DFT results

Compound, Case, Functional, Remark, Ground-state Bader charge of Al [e], "Al Bader charge (core-hole state, incl. hole charge) [e]"
OH-terminated amorphous Al2O3 (7.2 OH nm⁻²), "surface Al atom (bonded to 5 O, and to O of the adsorbate; 1.9 Å below the adsorbate-free surface's top heavy atom) beside intact adsorbed HCOOH, areal coverage of 0.90 per square nanometer", r²SCAN on r²SCAN+rVV10 geometries, "one small patch, and a learned potential made the glass; the surface is metastable, as it has a lower form; at best metastable, as a reacted form is lower", 2.52, 2.97